First-principles data

r²SCAN+rVV10 predicts that NaTl2PaS4 (P2/m) has a hole mass (at 4° from the normal to the ab plane) of 0.36 m_e, a hole mass (along b) of 1.2 m_e and a hole mass (at 4° from a) of 2.6 m_e.

r²SCAN+rVV10 gives monoclinic NpK3Se4 (P2/c) a largest spin moment within a sphere of 2.66 μB.